Calculated properties

Q: What does DFT (r2SCAN) give for Cu4In3Sn (space group Pmm2)?
A: The unscreened plasma energy of free electrons is 7.87 eV, the least unscreened plasma energy over polarisations is 6.92 eV, the lowest plasmon is 11.98 eV, the plasmonic quality −ε1/ε2 at 633 nm is 0.71, the sunlight absorbed by an opaque piece is 19 % and the daylight through a 10 nm film is 16 %.

Q: What does DFT (r2SCAN) give for Al5Pd2La (space group Immm)?
A: The unscreened plasma energy of free electrons is 5.08 eV, the least unscreened plasma energy over polarisations is 4.49 eV, the lowest plasmon is 14.00 eV, the sunlight absorbed by an opaque piece is 40 %, the daylight through a 10 nm film is 18 % and the width of hyperbolic range is 0.00 eV.

Task: estimate the r²SCAN+rVV10 result for Bi2RhLa (space group P4/nmm).
Answer: unscreened plasma energy of free electrons 4.36 eV, least unscreened plasma energy over polarisations 2.89 eV, lowest plasmon 13.01 eV, plasmonic quality −ε1/ε2 at 633 nm 0.21, sunlight absorbed by an opaque piece 40 % and daylight through a 10 nm film 36 %

Task: estimate the DFT (r2SCAN) result for GaInCa3 (space group Cmcm).
Answer: unscreened plasma energy of free electrons 4.50 eV, least unscreened plasma energy over polarisations 3.87 eV, lowest plasmon 10.69 eV, plasmonic quality −ε1/ε2 at 633 nm 1.1, sunlight absorbed by an opaque piece 32 % and daylight through a 10 nm film 45 %

Q: What does DFT (r2SCAN) give for SnZnCu6 (space group P-6m2)?
A: The unscreened plasma energy of free electrons is 7.39 eV, the least unscreened plasma energy over polarisations is 6.93 eV, the lowest plasmon is 13.03 eV, the plasmonic quality −ε1/ε2 at 633 nm is 1.9, the sunlight absorbed by an opaque piece is 23 % and the daylight through a 10 nm film is 41 %.

Q: What does DFT (r2SCAN) give for Sr2RhPt3Zn4 (space group P-4m2)?
A: The unscreened plasma energy of free electrons is 3.79 eV, the least unscreened plasma energy over polarisations is 2.69 eV, the lowest plasmon is 10.58 eV, the plasmonic quality −ε1/ε2 at 633 nm is 0.36, the sunlight absorbed by an opaque piece is 40 % and the daylight through a 10 nm film is 27 %.

Task: estimate the DFT (r2SCAN) result for TbAl2Si2 (space group P-3m1).
Answer: unscreened plasma energy of free electrons 4.71 eV, least unscreened plasma energy over polarisations 1.71 eV, lowest plasmon 15.57 eV, sunlight absorbed by an opaque piece 48 %, daylight through a 10 nm film 27 % and width of hyperbolic range 0.60 eV

Task: estimate the r²SCAN+rVV10 result for Pt3Se4 (space group R-3m).
Answer: unscreened plasma energy of free electrons 3.91 eV, least unscreened plasma energy over polarisations 2.52 eV, plasmonic quality −ε1/ε2 at 633 nm 0.07, sunlight absorbed by an opaque piece 41 %, daylight through a 10 nm film 19 % and mean interband ε2 from 800 to 2500 nm 31

Q: What does DFT (r2SCAN) give for Sc3Pt2Sn3 (space group P-62m)?
A: The unscreened plasma energy of free electrons is 4.44 eV, the least unscreened plasma energy over polarisations is 3.49 eV, the lowest plasmon is 13.08 eV, the plasmonic quality −ε1/ε2 at 633 nm is 0.01, the sunlight absorbed by an opaque piece is 38 % and the daylight through a 10 nm film is 22 %.

Q: What does DFT (r2SCAN) give for CoEr2Si2 (space group C2/m)?
A: The unscreened plasma energy of free electrons is 1.69 eV, the least unscreened plasma energy over polarisations is 1.12 eV, the lowest plasmon is 16.38 eV, the sunlight absorbed by an opaque piece is 51 %, the daylight through a 10 nm film is 30 % and the width of hyperbolic range is 0.00 eV.

Task: estimate the DFT (r2SCAN) result for SrMg2Pd2 (space group I4/mmm).
Answer: unscreened plasma energy of free electrons 4.78 eV, least unscreened plasma energy over polarisations 4.50 eV, lowest plasmon 6.86 eV, plasmonic quality −ε1/ε2 at 633 nm 1.4, sunlight absorbed by an opaque piece 28 % and daylight through a 10 nm film 47 %

Q: What does DFT (r2SCAN) give for Bi4Pd5 (space group C2/m)?
A: The unscreened plasma energy of free electrons is 4.51 eV, the least unscreened plasma energy over polarisations is 3.84 eV, the lowest plasmon is 10.69 eV, the plasmonic quality −ε1/ε2 at 633 nm is 0.28, the sunlight absorbed by an opaque piece is 34 % and the daylight through a 10 nm film is 19 %.

Q: What does DFT (r2SCAN) give for Ta3RhIr2 (space group P4/mmm)?
A: The unscreened plasma energy of free electrons is 7.26 eV, the least unscreened plasma energy over polarisations is 6.87 eV, the sunlight absorbed by an opaque piece is 38 %, the daylight through a 10 nm film is 18 %, the width of hyperbolic range is 0.00 eV and the mean interband ε2 from 800 to 2500 nm is 16.

Q: What does DFT (r2SCAN) give for Ni5B16 (space group Pmma)?
A: The unscreened plasma energy of free electrons is 2.81 eV, the least unscreened plasma energy over polarisations is 1.98 eV, the lowest plasmon is 23.95 eV, the sunlight absorbed by an opaque piece is 48 %, the daylight through a 10 nm film is 31 % and the width of hyperbolic range is 0.00 eV.

Task: estimate the DFT (r2SCAN) result for Nd3S4 (space group I-43d).
Answer: unscreened plasma energy of free electrons 2.52 eV, lowest plasmon 0.91 eV, width of clear window above plasmon 0.00 eV, sunlight absorbed by an opaque piece 71 %, daylight through a 10 nm film 76 % and mean interband ε2 from 800 to 2500 nm 5.6

Q: What does DFT (r2SCAN) give for WMn2Si (space group P4/mmm)?
A: The unscreened plasma energy of free electrons is 3.65 eV, the least unscreened plasma energy over polarisations is 3.04 eV, the sunlight absorbed by an opaque piece is 43 %, the daylight through a 10 nm film is 11 %, the width of hyperbolic range is 0.00 eV and the mean interband ε2 from 800 to 2500 nm is 23.

Q: What does DFT (r2SCAN) give for Al5Zn2Sr (space group Immm)?
A: The unscreened plasma energy of free electrons is 4.40 eV, the least unscreened plasma energy over polarisations is 3.08 eV, the lowest plasmon is 13.34 eV, the sunlight absorbed by an opaque piece is 31 %, the daylight through a 10 nm film is 9 % and the width of hyperbolic range is 0.03 eV.

Task: estimate the DFT (r2SCAN) result for ZnPtIr2Mg2Y3 (space group Amm2).
Answer: unscreened plasma energy of free electrons 3.20 eV, least unscreened plasma energy over polarisations 2.82 eV, plasmonic quality −ε1/ε2 at 633 nm 0.35, sunlight absorbed by an opaque piece 39 %, daylight through a 10 nm film 26 % and mean interband ε2 from 800 to 2500 nm 41

Q: What does DFT (r2SCAN) give for IrY3S2 (space group I4/mmm)?
A: The unscreened plasma energy of free electrons is 4.19 eV, the least unscreened plasma energy over polarisations is 2.90 eV, the lowest plasmon is 1.61 eV, the width of clear window above plasmon is 0.00 eV, the sunlight absorbed by an opaque piece is 55 % and the daylight through a 10 nm film is 55 %.

Task: estimate the DFT (r2SCAN) result for In2Rh3Mn (space group P-3m1).
Answer: unscreened plasma energy of free electrons 4.35 eV, least unscreened plasma energy over polarisations 3.87 eV, lowest plasmon 12.86 eV, sunlight absorbed by an opaque piece 46 %, daylight through a 10 nm film 27 % and width of hyperbolic range 0.00 eV

Task: estimate the DFT (r2SCAN) result for Mn2NiIr (space group I-4m2).
Answer: unscreened plasma energy of free electrons 3.38 eV, lowest plasmon 22.46 eV, plasmonic quality −ε1/ε2 at 633 nm 0.10, sunlight absorbed by an opaque piece 37 %, daylight through a 10 nm film 14 % and mean interband ε2 from 800 to 2500 nm 50

Task: estimate the DFT (r2SCAN) result for PtIrRh2 (space group R-3m).
Answer: unscreened plasma energy of free electrons 8.17 eV, least unscreened plasma energy over polarisations 7.18 eV, plasmonic quality −ε1/ε2 at 633 nm 1.0, sunlight absorbed by an opaque piece 17 %, daylight through a 10 nm film 11 % and width of hyperbolic range 0.00 eV

Task: estimate the DFT (r2SCAN) result for Ir3Y2Ge4 (space group Cmce).
Answer: unscreened plasma energy of free electrons 3.40 eV, least unscreened plasma energy over polarisations 3.10 eV, lowest plasmon 18.13 eV, sunlight absorbed by an opaque piece 47 %, daylight through a 10 nm film 30 % and width of hyperbolic range 0.00 eV

Q: What does DFT (r2SCAN) give for Y3Au2Al4 (space group C2/m)?
A: The unscreened plasma energy of free electrons is 3.05 eV, the least unscreened plasma energy over polarisations is 2.60 eV, the lowest plasmon is 13.18 eV, the plasmonic quality −ε1/ε2 at 633 nm is 0.27, the sunlight absorbed by an opaque piece is 43 % and the daylight through a 10 nm film is 33 %.

Task: estimate the DFT (r2SCAN) result for Ga6Pt4Ca (space group P-6m2).
Answer: unscreened plasma energy of free electrons 5.07 eV, least unscreened plasma energy over polarisations 4.09 eV, lowest plasmon 15.01 eV, plasmonic quality −ε1/ε2 at 633 nm 0.81, sunlight absorbed by an opaque piece 30 % and daylight through a 10 nm film 31 %

Q: What does DFT (r2SCAN) give for Ru4MgSi3 (space group P4/mmm)?
A: The unscreened plasma energy of free electrons is 6.35 eV, the least unscreened plasma energy over polarisations is 6.09 eV, the lowest plasmon is 1.66 eV, the width of clear window above plasmon is 0.00 eV, the sunlight absorbed by an opaque piece is 45 % and the daylight through a 10 nm film is 45 %.

Task: estimate the DFT (r2SCAN) result for Al3La2Si2 (space group C2/m).
Answer: unscreened plasma energy of free electrons 3.96 eV, least unscreened plasma energy over polarisations 3.39 eV, lowest plasmon 14.06 eV, sunlight absorbed by an opaque piece 39 %, daylight through a 10 nm film 17 % and width of hyperbolic range 0.00 eV

Task: estimate the DFT (r2SCAN) result for Zn5Pd3 (space group Fmmm).
Answer: unscreened plasma energy of free electrons 7.04 eV, least unscreened plasma energy over polarisations 6.03 eV, plasmonic quality −ε1/ε2 at 633 nm 1.2, sunlight absorbed by an opaque piece 27 %, daylight through a 10 nm film 42 % and width of hyperbolic range 0.00 eV

Task: estimate the DFT (r2SCAN) result for AuAgTi2 (space group P4mm).
Answer: unscreened plasma energy of free electrons 3.85 eV, least unscreened plasma energy over polarisations 2.89 eV, lowest plasmon 12.25 eV, plasmonic quality −ε1/ε2 at 633 nm 0.17, sunlight absorbed by an opaque piece 43 % and daylight through a 10 nm film 20 %

Q: What does DFT (r2SCAN) give for SnCo2FeN (space group P4/mmm)?
A: The unscreened plasma energy of free electrons is 2.59 eV, the least unscreened plasma energy over polarisations is 2.31 eV, the lowest plasmon is 16.36 eV, the sunlight absorbed by an opaque piece is 48 %, the daylight through a 10 nm film is 17 % and the width of hyperbolic range is 0.00 eV.

Task: estimate the DFT (r2SCAN) result for La3Au4Ga7 (space group C2/m).
Answer: unscreened plasma energy of free electrons 3.55 eV, least unscreened plasma energy over polarisations 2.96 eV, lowest plasmon 13.09 eV, plasmonic quality −ε1/ε2 at 633 nm 0.48, sunlight absorbed by an opaque piece 35 % and daylight through a 10 nm film 24 %

Q: What does DFT (r2SCAN) give for Ga3InRh (space group P1)?
A: The unscreened plasma energy of free electrons is 4.00 eV, the least unscreened plasma energy over polarisations is 2.79 eV, the lowest plasmon is 13.93 eV, the plasmonic quality −ε1/ε2 at 633 nm is 0.22, the sunlight absorbed by an opaque piece is 37 % and the daylight through a 10 nm film is 20 %.